First-principles data

Crystal; Space group; Theory; Mean atomic volume [Å³ per atom]
NbMo3; P42/mmc; r²SCAN+SOC; 16.4